formula & space group & theory & ΔH$_{mix}$ relative to HfSnS$_2$Se$_2$ (C2) and HfSnTe$_2$Se$_2$ (C2) [meV atom⁻¹] \\
\hline
HfSnTeSSe$_2$ & P1 & PBE & 0.511 \\